- CsClF2 [R-3m, rhombohedral]: MS1 (remark: doubtful) direction-averaged hole mass m_h (harmonic mean) 4.691 m_e
- Al7As5Sb2 [I-4m2, tetragonal]: r2SCAN meta-GGA direction-averaged hole mass m_h (harmonic mean) 0.277 m_e
- B2NP [I-42d, tetragonal]: DFT (PBEsol) direction-averaged hole mass m_h (harmonic mean) 0.790 m_e, Hill shear modulus 224.8 GPa, aggregate Young's modulus Y (VRH) 515.5 GPa, elastic constant C11 494.3 GPa, elastic constant C12 116.8 GPa
- lithium zinc arsenide [R-3m, rhombohedral]: rVV10 direction-averaged hole mass m_h (harmonic mean) 0.145 m_e
- CaPtBr6 [R-3, rhombohedral]: r2SCAN meta-GGA direction-averaged hole mass m_h (harmonic mean) 1.816 m_e
- MgBe3Se4 [P-43m]: HSE06 hybrid DFT direction-averaged hole mass m_h (harmonic mean) 0.433 m_e
- Ag3AlGa2S6 [P31m, trigonal]: MGGAC direction-averaged hole mass m_h (harmonic mean) 0.701 m_e
- SiBiSe3 [P-31m, trigonal]: r2SCAN+D3(BJ) direction-averaged hole mass m_h (harmonic mean) 0.559 m_e
- In3Ga5N8 [P3m1]: DFT-LDA direction-averaged hole mass m_h (harmonic mean) 0.322 m_e
- Sr4Sb2O [I4mm, tetragonal]: DFT (PBEsol) direction-averaged hole mass m_h (harmonic mean) 0.268 m_e, Hill shear modulus 27.27 GPa, aggregate Young's modulus Y (VRH) 67.30 GPa, elastic constant C11 92.48 GPa, elastic constant C12 21.95 GPa
- Sb2OSe2 [C2/m, monoclinic]: r2SCAN+D3(BJ) (remark: doubtful) direction-averaged hole mass m_h (harmonic mean) 0.768 m_e
- ordered Hg0.5Zn0.5Se [Pmc2_1, orthorhombic]: mBJ direction-averaged hole mass m_h (harmonic mean) 0.333 m_e
- KIrTe2 [P-3m1]: HSE06 hybrid DFT (remark: doubtful) direction-averaged hole mass m_h (harmonic mean) 0.704 m_e
- Fr2Cs2CuBr3 [Cmmm, orthorhombic]: DFT (PBEsol) direction-averaged hole mass m_h (harmonic mean) 1.500 m_e, Hill shear modulus 5.03 GPa, aggregate Young's modulus Y (VRH) 13.07 GPa, highest Gamma-point phonon wavenumber of the calculated cell 81.51 cm⁻¹, energy relative to the composition-weighted average of Fr4CuBr3 and Cs4CuBr3 in their Cmmm forms -0.741 meV/atom, isotropic Poisson ratio (VRH) 0.299
- ordered Mg0.2Cd0.4Zn0.4O [Imm2, orthorhombic]: r2SCAN meta-GGA direction-averaged hole mass m_h (harmonic mean) 0.578 m_e
- ordered ZnSe0.25S0.5Te0.25 [Cm, monoclinic]: r2SCAN meta-GGA direction-averaged hole mass m_h (harmonic mean) 0.338 m_e, highest Gamma-point phonon wavenumber of the calculated cell 299.0 cm⁻¹, energy relative to the composition-weighted average of Zn4S3Te and Zn4Se3Te in their Cm forms 8.279 meV/atom
- magnesium telluromolybdate [P312, trigonal]: LDA+U direction-averaged hole mass m_h (harmonic mean) 1.279 m_e, Hill shear modulus 61.97 GPa, aggregate Young's modulus Y (VRH) 160.8 GPa, elastic constant C11 281.2 GPa, elastic constant C12 160.1 GPa
- Ba3MgO4 [R-3c]: EV93 (remark: doubtful) direction-averaged hole mass m_h (harmonic mean) 1.308 m_e
- ordered Li0.5Na0.5AlS2 [I-4, tetragonal]: vdW-DF-cx (remark: doubtful: it relaxed to a cell whose proportions differ from the given one's by over 8%) direction-averaged hole mass m_h (harmonic mean) 0.821 m_e
- Rb2KAlF6 [P-3m1]: DFT (PBEsol) (remark: doubtful) direction-averaged hole mass m_h (harmonic mean) 9.274 m_e
- Gd3Rb2TlS6 [C2/m, monoclinic]: DFT (PBEsol) direction-averaged hole mass m_h (harmonic mean) 1.487 m_e, Hill shear modulus 27.52 GPa, aggregate Young's modulus Y (VRH) 68.87 GPa, highest Gamma-point phonon wavenumber of the calculated cell 260.8 cm⁻¹, largest local magnetic moment (spin contribution) 6.924 μ_B, energy relative to the composition-weighted average of GdTlS2 and GdRbS2 in their R-3m forms -2.971 meV/atom
- NaSc2BiO6 [R3, rhombohedral]: optPBE-vdW (remark: doubtful) direction-averaged hole mass m_h (harmonic mean) 5.459 m_e
- SrCu2GeS3Se [P1, triclinic]: r2SCAN meta-GGA direction-averaged hole mass m_h (harmonic mean) 1.038 m_e, Hill shear modulus 20.12 GPa, aggregate Young's modulus Y (VRH) 52.31 GPa, highest Gamma-point phonon wavenumber of the calculated cell 395.7 cm⁻¹, isotropic Poisson ratio (VRH) 0.300, longitudinal acoustic velocity (polycrystalline average) 4.009 km s⁻¹
- In6P5As [P-4m2]: DFT (PBEsol) direction-averaged hole mass m_h (harmonic mean) 0.089 m_e, Hill shear modulus 31.28 GPa, aggregate Young's modulus Y (VRH) 80.86 GPa, elastic constant C11 113.8 GPa, elastic constant C12 29.85 GPa